{"formula": "hexagonal ScNb3O6", "sg": "#182", "xc": "DFT (r2SCAN)", "mean linear thermal expansion at 300 K in the full quasi-harmonic approximation by r2SCAN [10⁻⁶/K]": 6.0, "share of the positive part of the expansion at 300 K that modes with a negative Grüneisen parameter cancel, by r2SCAN [%]": 0.00}